{"formula": "Bi4Ge3O12", "sg": "No. 220", "case": "interstitial Bi", "xc": "r²SCAN with HSE06 band edges", "ZPL energy for electron capture by the +2 charge state [eV]": 2.52, "reorganisation energy λ for electron capture by a centre of charge +2 [eV]": 1.41, "emission peak energy for radiative electron capture in charge state +2 [eV]": 1.11, "300 K emission peak width (FWHM) for capture of a CBM electron by the +2 charge state [eV]": 0.66}
{"formula": "Cr2Te2IBr", "sg": "No. 25", "xc": "r²SCAN+rVV10", "I magnetic moment [μB]": -0.04}
{"formula": "monoclinic HfO2", "sg": "No. 14", "case": "W-on-Hf substitution adjacent to a S-on-O substitution", "xc": "r2SCAN", "remark": "S_O–W_Hf(+8) may not be converged; the host may rearrange around S_O–W_Hf(+8); the host may rearrange around S_O(+6); S_O(+6) may not be converged; a level of S_O–W_Hf may be missing", "association energy (S_O^•••••• + W_Hf^•• -> (S_O-W_Hf)^••••••••, positive = bound) [eV]": -1.95}
{"formula": "ZnAl0.5Ga1.5O4", "sg": "Fd-3m", "case": "random alloy", "xc": "HSE06", "theoretical band gap with SOC [eV]": 4.73}
{"formula": "KPa(AsO4)2", "sg": "No. 164", "case": "O-site vacancy, Wyckoff position 2d (1/3, 2/3, 0.01)", "xc": "r²SCAN with HSE06 band edges", "remark": "further charges may be stable; The perfect crystal gains by a distortion that a defect or a carrier set off in another calculation, so it is probably unstable at 0 K, and these numbers are for the undistorted form; Its formation energy is below zero at every Fermi level, so either the crystal takes up this defect in bulk, or a competing phase that would limit it isn't listed", "no. of unpaired electrons for defect charge +2": 0.00, "no. of unpaired electrons for defect charge +1": 1, "no. of unpaired electrons for defect charge 0": 0.00}
{"formula": "BaZr4(PO4)6", "sg": "R-3", "case": "(10-14) surface, ending in O over Zr2O2", "xc": "r2SCAN", "theoretical band gap energy at the crystal face [eV]": 3.61}
{"formula": "chalcopyrite CdSnAs2(001) surface", "case": "outermost layer CdSn, subsurface 2 As and, on the other side, outermost layer 2 As, subsurface CdSn", "xc": "r²SCAN+rVV10", "γ_avg [J/m²]": 0.82, "mean direction-averaged surface stress (tensile positive) [N/m]": 0.8}
{"formula": "zinc-blende InAs", "sg": "No. 216", "case": "As-site vacancy, under the most favorable growth conditions for the defect", "xc": "r²SCAN+rVV10 with HSE06 band edges", "formation energy at the VBM for charge state +1 [eV]": 1.54, "formation energy at the VBM for charge state 0 [eV]": 1.97, "formation energy at the VBM for charge state -1 [eV]": 2.79}